Q: What does WC give for FePt2Ni [No. 123] (biaxially strained by +1.5% in the (001) plane, cell otherwise fixed)?
A: The magnetization M is 1.2 μB/atom.

Task: estimate the AM05 result for CuInBr4 [No. 82].
Answer: effective mass of electrons 0.50 m0